DFT results

Task: estimate the r²SCAN+rVV10 result for LaYTe₂ (lanthanum yttrium telluride) (#166).
Answer: bulk modulus 64 GPa

Task: estimate the r²SCAN result for Rb₂ZrF₆ (rubidium hexafluorozirconate) (#164).
Answer: bulk modulus 28 GPa